Calculations on a surface Al atom (bonded to 4 O, and to N of the adsorbate; 1.5 Å below the adsorbate-free surface's top heavy atom) beside intact adsorbed NH on a-Al2O3 functionalized with OH at 7.2 groups/nm² (coverage 0.90 per nm²) with r²SCAN+rVV10 (remark: one small patch, and a learned potential made the glass; the surface is metastable, as it has a lower form; at best metastable, as a reacted form is lower; a bond of the surface opens) yield a shortest bond length Al-O of 1.74 Å, a longest bond length Al-O of 1.85 Å and a bond length Al-N (to the adsorbate) of 2.07 Å.